{"formula": "C14H20AuNS", "sg": "P-1", "xc": "r²SCAN+rVV10", "magnitude of the S quadrupole coupling constant [MHz]": 29.9, "maximum sulfur nuclear quadrupole resonance (NQR) frequency [MHz]": 15.7}